With GGA-PBEsol, we obtain for Ni4Co4Si3Ge (Pm) a mean atomic volume of 10.6 Å³/atom.
With GGA-PBEsol, we obtain for Ba4Sr2Ca3 (C2/m) a mean atomic volume of 50.5 Å³/atom.
Calculations on Pt2CoCu4 (C2/m) with GGA-PBEsol yield a mean atomic volume of 12.6 Å³/atom.
With r2SCAN meta-GGA, we obtain for SrIrIn2 (Cmcm) a mean atomic volume of 24.3 Å³/atom.